First-principles data

Calculations on a thin film exposing the (001) face of MoRu<sub>6</sub> (~12 Å thick ({210} of the parent cubic lattice), outermost Ru replaced by Co) with r²SCAN yield a computed bandgap of 0.00 eV.
Calculations on an AgIn<sub>5</sub>(1 1 0) slab [P4/mmm] (slab thickness = 6.9 Å) with r²SCAN yield a γ<sub>surf</sub> of 0.42 J/m2.
Calculations on S-site Sb (Sb<sub>S</sub>) (site 6 of 7) in NbW<sub>3</sub>S<sub>7</sub>Se [P3m1] (substitution level 1/21) with GFN1-xTB (tight binding) yield a density of states N(E) averaged over approximately E<sub>F</sub> ± 0.4 eV of 0.480 states/eV per atom.
Calculations on a neutral As vacancy (site 2 of 2) in Ga4As3Sb [Pmm2] (32-atom cell) with LDA (remark: doubtful: the moment doesn't fit the electron count, so bands are partly filled on this k-mesh) yield a computed E<sub>gap</sub> (HOMO-LUMO) of 0.000 eV.
Calculations on a neutral Te antisite on the Se site (Te<sub>Se</sub>) in Al<sub>2</sub>TeSe<sub>4</sub> [I4/m] (cell size N<sub>atoms</sub> = 28) with GW (G0W0@r²SCAN) yield a computed widest DOS gap near the Fermi level E<sub>F</sub> of 2.388 eV and a computed E<sub>gap</sub> (HOMO-LUMO) of 2.388 eV.
Calculations on a half-Heusler TmNiSb(1 1 0) slab (slab thickness = 6.6 Å) with PBEsol yield a vacuum work function of 3.71 eV.
Calculations on a neutral Ti-on-Te antisite (site 2 of 4) in Hf3TiSe4Te4 [P3m1] (36-atom cell, from the pure elements) with optB88-vdW (remark: doubtful: it includes the strain energy of another functional's geometry) yield a formation energy E<sub>f</sub> of 3.21 eV.
Calculations on the (010) surface of HgIn2PbCl4 [C2/m] (10.8 Å film) with PBEsol yield a γ<sub>surf</sub> of 0.22 J/m2.
With PBEsol, we obtain for Ti<sub>8</sub>InPbSn<sub>2</sub> [Imm2] a volume per atom of 17.9 Å^3/atom.
Calculations on P-site Sb (Sb<sub>P</sub>) (site 2 of 3) in GaAlNP [Cm] (substitution level 1/9) with HSE06 (remark: doubtful: it includes the strain energy of another functional's geometry) yield a substitution energy E<sub>sub</sub> of 2.71 eV.
Calculations on VBr<sub>2</sub>I [Cmcm] with LDA yield a density of states N(E) averaged over approximately E<sub>F</sub> ± 0.4 eV of 0.675 states/eV per atom, a DOS spin polarization near E<sub>F</sub> of 83.84 % and a maximum atom-resolved spin moment of 2.036 μB.
With r²SCAN+SOC, we obtain for a TaPd<sub>2</sub>Cu(1 0 0) slab [I4/mmm] (slab thickness = 7.7 Å) a density of states N(E) averaged over approximately E<sub>F</sub> ± 0.2 eV of 0.716 states/eV per atom.